Simulation summary

LiInPb2O6 (R3, no. 146), Hg at the In position, sublattice concentration 1/4
functional: r2SCAN meta-GGA
substitution energy: 5.16 eV

Ru2Al3 (I4/mmm, no. 139), Li at the Ru position, sublattice concentration 1/18
functional: r2SCAN+SOC
substitution energy: 1.43 eV

monoclinic In2Ge2O7, Be at the In position, sublattice concentration 1/6
functional: HSE06 hybrid DFT
remark: doubtful: it includes the strain energy of another functional's geometry
substitution energy: 1.98 eV

Sr2HgO2Br2 (C2/m), Zn substituting for Hg, 1 in 4
functional: r2SCAN+D3(BJ)-ATM
substitution energy: -1.54 eV

AuAg2 (Fddd, no. 70), Ga at the Au position, sublattice concentration 1/8
functional: HSE06 hybrid DFT
remark: doubtful
substitution energy: -0.13 eV

LN-type ZnSnO3, P at the Sn position, sublattice concentration 1/8
functional: MACE-MPA-0 (machine-learned potential)
substitution energy: 1.12 eV

CaN6 (Fddd, no. 70), As at the N position (2-fold site), sublattice concentration 1/36
functional: r2SCAN+rVV10
substitution energy: 3.28 eV

Mg2CdHgSe4 (P3m1), Li substituting for Cd, 1 in 4
functional: WC
remark: doubtful: it includes the strain energy of another functional's geometry
substitution energy: -0.10 eV

AgCuGa (P-6m2), In substituting for Ga, 1 in 12
functional: HSE06 hybrid DFT
remark: doubtful: it includes the strain energy of another functional's geometry
substitution energy: 0.21 eV

orthorhombic MgSiN2 (Pna21), Cl substituting for N (site 2 of 2), 1 in 16
functional: r2SCAN meta-GGA
substitution energy: 5.57 eV

In4GaP2Sb3 (P1, no. 1), Zn at the In position (site 1 of 4), sublattice concentration 1/16
functional: HSE06 hybrid DFT
remark: doubtful: it includes the strain energy of another functional's geometry
substitution energy: 0.53 eV

BaSi2-type SrGe2, La at the Sr position (9-fold site), sublattice concentration 1/8
functional: TM
remark: doubtful: it includes the strain energy of another functional's geometry
substitution energy: -0.22 eV

CdGa4Sb4Se (Cm, no. 8), Sn at the Sb position (site 2 of 4), sublattice concentration 1/12
functional: DFT-LDA
remark: doubtful: it includes the strain energy of another functional's geometry
substitution energy: 0.70 eV

K2HZnSbS4 (P-1, no. 2), Sr at the K position (9-fold site), sublattice concentration 1/8
functional: BEEF-vdW
substitution energy: -0.12 eV

L12 TaRh3 (Pm-3m), Nb substituting for Rh, 1 in 24
functional: SevenNet-0 (machine-learned potential)
substitution energy: 0.60 eV

MgCu2SiS2Se2 (C2, no. 5), P at the S position, sublattice concentration 1/8
functional: AM05
remark: doubtful: it includes the strain energy of another functional's geometry
substitution energy: 1.43 eV

B2 MnPd (Pm-3m, no. 221), Si at the Pd position, sublattice concentration 1/16
functional: AM05
remark: doubtful: it includes the strain energy of another functional's geometry
substitution energy: 0.38 eV

CsCaP (P4/nmm, no. 129), Sc at the Ca position, sublattice concentration 1/8
functional: DFT (PBEsol)
substitution energy: 0.53 eV

Ta2S3 (P6322, no. 182), Hf at the Ta position (site 1 of 3), sublattice concentration 1/24
functional: TM
remark: doubtful: it includes the strain energy of another functional's geometry
substitution energy: -1.13 eV

HfTiSi2O8 (Pm, no. 6), N at the O position (site 8 of 8), sublattice concentration 1/32
functional: r2SCAN meta-GGA
substitution energy: 4.58 eV

Mg2AgGaTe4 (I-42m, no. 121), Sn at the Ga position, sublattice concentration 1/4
functional: r2SCAN meta-GGA
substitution energy: 1.20 eV

Cd3Zn4Te7 (P1, no. 1), Sb at the Te position (site 3 of 7), sublattice concentration 1/14
functional: DFT (PBEsol)
substitution energy: 1.42 eV

BaSb2P (C2/m, no. 12), Rb at the Ba position, sublattice concentration 1/8
functional: PET-OMat-S (machine-learned potential)
substitution energy: 1.44 eV

Zr3VN4 (R-3m, no. 166), Co at the vanadium position, sublattice concentration 1/4
functional: r2SCAN meta-GGA
remark: doubtful: the cells may be in different spin or electronic states, so their differences needn't come from the stated change
substitution energy: 0.70 eV